Calculated properties

Task: estimate the PBE result for TiBeSi [P-6m2].
Answer: ρ 3.69 g/cm3, formation energy with respect to competing phases 5 meV per atom, atomization energy per atom 5.06 eV atom⁻¹ and total density of states (TDOS) at EF 0.23 per eV per atom

Task: estimate the r2SCAN result for YTlO2Cl2 [No. 59].
Answer: calculated minimum direct band gap 1.11 eV

Q: What does PBE give for FePBr8 [No. 216]?
A: The largest atom-resolved magnetic moment is 3.62 μB, the net magnetization is 0.00 T and the energy of the lowest non-ferromagnetic order relative to the ferromagnetic state is -4 meV per magnetic atom.

Task: estimate the PBE result for BeTi2O4 [F-43m].
Answer: net spin moment 0.0 μB/atom

Q: What does r2SCAN give for VNiCdO4 [No. 74]?
A: The net spin moment is 0.4 μB/atom.

Task: estimate the r2SCAN result for PaSiN3 [No. 62].
Answer: ρ 9.84 g/cm3, formation energy with respect to competing phases 251 meV per atom and atomization energy per atom 6.45 eV atom⁻¹

Task: estimate the r²SCAN+rVV10 result for Cs4Fe2O5 [C2].
Answer: atomic volume 22 Å^3/atom

Q: What does r2SCAN give for VO2 [No. 129]?
A: The net spin moment is 0.0 μB/atom.

Task: estimate the r2SCAN result for Ga3KO5 [No. 155].
Answer: atomic volume 11 Å^3/atom

Task: estimate the r2SCAN result for half-Heusler PbNiTi.
Answer: shear modulus of elasticity 62 GPa and Young's modulus 159 GPa

Task: estimate the r2SCAN result for BiSbS2F2 [No. 36].
Answer: ρ 5.53 g/cm3, formation energy with respect to competing phases 53 meV per atom and atomization energy per atom 3.38 eV atom⁻¹

Q: What does r²SCAN+rVV10 give for Li3AgGe [P-6m2]?
A: The formation energy per atom is -0.1 eV atom⁻¹.

Q: What does PBE give for Ni3FeN [No. 221]?
A: The ρ is 7.69 g/cm3, the formation energy with respect to competing phases is 200 meV per atom, the atomization energy per atom is 4.76 eV atom⁻¹ and the total density of states (TDOS) at EF is 1.45 per eV per atom.

Task: estimate the r2SCAN result for RuCoP [No. 189].
Answer: atomic volume 12 Å^3/atom

Task: estimate the r2SCAN result for LaCoNiB2 [I-4m2].
Answer: net spin moment 0.0 μB/atom

Task: estimate the r2SCAN result for W2Cr2Sr3O12 [No. 160].
Answer: formation energy per atom -2.8 eV atom⁻¹

Task: estimate the PBE result for RbIO3 [R3m].
Answer: ρ 4.31 g/cm3, formation energy with respect to competing phases -133 meV per atom and atomization energy per atom 3.21 eV atom⁻¹
Experimentally, it has a density of 4.471 g/cm³ (305 K).

Q: What does r2SCAN give for ordered Ta1.5Nb0.5O3 [No. 148]?
A: The atomic volume is 14 Å^3/atom.

Task: estimate the PBE result for LiMgMn2Te4 [I-4].
Answer: atomic volume 32 Å^3/atom

Q: What does r²SCAN+U give for VMnO4 [No. 2]?
A: The ρ is 4.63 g/cm3.

Task: estimate the r2SCAN result for EuGaSi [P-6m2].
Answer: formation energy per atom -0.6 eV atom⁻¹

Task: estimate the r2SCAN result for NbTl3Te4 [No. 217].
Answer: atomic volume 37 Å^3/atom

Task: estimate the r2SCAN result for EuNb4S5 [P-6m2].
Answer: bulk modulus 134 GPa

Task: estimate the r²SCAN+U result for HeCo2F6 [No. 5].
Answer: formation energy per atom -1.9 eV atom⁻¹

Q: What does r²SCAN+rVV10 give for TaScBa2S6 [No. 164]?
A: The net spin moment is 0.0 μB/atom.

Task: estimate the r2SCAN result for ThCaF6 [No. 11].
Answer: calculated VBM–CBM gap 7.3 eV

Q: What does r²SCAN+U+rVV10 give for Mo2Rb3Br9 [No. 160]?
A: The ρ is 4.34 g/cm3 and the formation energy with respect to competing phases is 9 meV per atom.

Task: estimate the r2SCAN result for Hg5Ba4O8I2 [No. 2].
Answer: formation energy per atom -1.5 eV atom⁻¹

Task: estimate the LDA result for Pd4BaGe4 [No. 97] (compare: mixture).
Answer: V0 (LDA) 19.10 Å^3/atom and E_f (LDA) -0.589 eV atom⁻¹

Task: estimate the PBE result for GaEu [No. 221].
Answer: formation energy per atom -0.5 eV atom⁻¹

Task: estimate the PBE+U result for MnCoCaO5 [No. 2].
Answer: formation energy per atom -1.9 eV atom⁻¹

Q: What does HSE06 give for BeLiBO3 [No. 4]?
A: The calculated VBM–CBM gap is 9.8 eV.